DFT results

With DFT (PBEsol), we obtain for SnSiO₄ [No. 5] (+1.6% [010] uniaxial strain, lateral dimensions fixed) a CBM effective mass of 0.64 mₑ.
With PBE+D3(BJ), we obtain for WMoS₂Se₂ [No. 8] (remark: doubtful) a CBM effective mass of 0.59 mₑ.
Calculations on YCl₃ (yttrium chloride) [No. 176] (at 2 GPa) with DFT (PBEsol) yield a CBM effective mass of 0.98 mₑ.
Calculations on HfTi₃O₈ (hafnium titanium oxide) [No. 65] (biaxially strained by +4.5% in the (010) plane) with GFN1-xTB (tight binding) yield a CBM effective mass of 1.64 mₑ.